DFT results

bare Rh(111) surface, Al atom (in CH3AlCl; bonded to C and Cl, and to 3 Rh of the surface) of reacted AlMe2Cl (split into CH3AlCl (on Rh) and CH3 (on Rh)), 1.01 nm⁻² coverage | r2SCAN on r2SCAN+rVV10 geometries (remark: other products may be lower) | ground-state Bader charge of Al: 2.13 e | Q_Bader of Al (final state, incl. core-hole charge): 1.53 e | adsorbate's uptake of Bader electrons in response to core ionisation (overstates the charge transfer): 1.36
clean GaAs(110), reaction In (adatom) + Ga (top layer) → In (top layer) + Ga (adatom) (an adatom's exchange into the top layer), 1.35 nm² cell | RPBE//r2SCAN+rVV10 (remark: not checked against measurements) | E_rxn: 0.55 eV